Calculated properties

Crystal	Symmetry	Case	Functional	Remark	Result
Na2InHf2N4H	R-3m	temperature: 300	Boltzmann equation in PET-MAD, on a structure that the potential relaxed and DFT didn't	-	relative coherence contribution to the lattice thermal conductivity at 300 K (BTE, machine-learned potential) 2.56 %; four-phonon scattering fraction for heat-carrying phonons at 300 K (BTE, MLIP) 7.9 %; Λ at κ_cum/κL = 0.5 (MLP-based phonon BTE, 300 K) 18.9 nm; lattice contribution to the a-axis thermal conductivity at 300 K (MLFF + BTE) 13.44 W/mK; phononic thermal conductivity κph parallel to the crystallographic b axis at 300 K from the BTE with a machine learning potential (MLP) 13.44 W/mK; lattice thermal conductivity along the c axis at 300 K (BTE, MLIP) 2.08 W/mK
Ba3ReN4H	I4/mcm, no. 140	gap: HSE06, wavelength: 193, period: 100, width: 30, height: 150	an index that was given by hand	with an index that was given by hand	193 nm extinction ratio as a wire-grid polarizer 56.4 dB; wire-grid transmittance T at λ = 193 nm 28 %; 193 nm refractive index (RI) of the film 2.21; k_film(193 nm) 1.19
Sc6IrO12	R-3, no. 148	-	r2SCAN	-	V/N 11 Å^3/atom
SnBi6Sb2Se	C2, no. 5	-	r2SCAN+rVV10	-	daylight transmittance at a film thickness of 10 nm 13 %; quasi-static Q_LSPR (−ε1/ε2) at 633 nm 0.69; reflectance R at λ = 633 nm 81 %; reflectance contrast between polarisations at 633 nm 15 points; avg. imaginary dielectric constant from band-to-band transitions (800–2500 nm) 101.8; average C_abs/V of a small sphere in water (λ = 700–1350 nm) 1.3 μm² per μm³
ScTe2	P-3m1	-	r2SCAN+D4	-	spin polarization of the current (negative for minority spin) 0.00 %; rms group velocity of electrons at the Fermi energy 5.62 10⁵ m/s; plasma energy along the a direction 4.30 eV; unscreened plasma frequency along b 4.30 eV; unscreened plasma frequency along c 3.36 eV; minimum plasma frequency over all directions 3.36 eV
RuBeGe	I4mm, no. 107	temperature: 300	Boltzmann equation in r2SCAN	without scattering by electrons	orientationally averaged κ_lat at 300 K from r2SCAN 22.5 W/mK; κ_lat along the lowest-conductivity axis (T = 300 K, BTE, r²SCAN) 20.91 W/mK; r2SCAN Boltzmann-transport lattice thermal conductivity anisotropy (highest/lowest direction) at 300 K 1.12
Mg5B6O2	R-3m, no. 166	-	r2SCAN	-	modulus of rigidity 124 GPa; elastic modulus 294 GPa
ScGaTi2TaSbO12(010)	Cm, no. 8	-	r2SCAN	-	ionisation energy 8.0 eV
CuZnTiO4	Imma, no. 74	-	r2SCAN+U	-	bulk modulus 173 GPa
Bi2AsTe2SI3(11-20)	P3m1, no. 156	-	r2SCAN+rVV10	-	surface energy 0.4 J m⁻²
LiCu2Bi8Sb	P3m1, no. 156	-	HSE06, intrinsic part, bands filled at 300 K	-	spin Hall conductivity (HSE06) 739 ħ/e S/cm; collinear spin Hall conductivity from HSE06 with spins parallel to the spin current 113 ħ/e S/cm
Sc4GaO(010)	Cmcm, no. 63	-	r2SCAN	-	surface energy 1.1 J m⁻²